{"compound": "KHI2", "space_group": "R-3m", "method": "AM05", "formation energy [eV/atom]": -0.81}
{"compound": "PbCaSn2O6", "space_group": "P4/mmm", "method": "PBEsol+D3", "formation energy [eV/atom]": -1.87}